Calculated properties

r2SCAN+rVV10 predicts that a Co substitutional on vanadium in Ca₃VN₃ (#63) (1 in 4) has a net spin moment of the cell of 4 μB and a largest spin moment on one atom of 2.416 μB. SevenNet-l3i5 (machine-learned potential) gives Sc₃RuAl₃Sn₂ (#189) a formation energy of -0.63 eV per atom. DFT-PBEsol gives a (110)-oriented Hf₂ZrNi surface (#123) (4.5 Å film) a density of states within about 0.2 eV of the Fermi level of 1.088 states/eV per atom. DFT (LDA) gives a neutral Si antisite on the Ge site (site 5 of 5) in ordered Sn₀.₄Si₀.₁Ge₀.₅ (#8) (30-atom cell) a density of states within about 0.4 eV of the Fermi level of 0.070 states/eV per atom.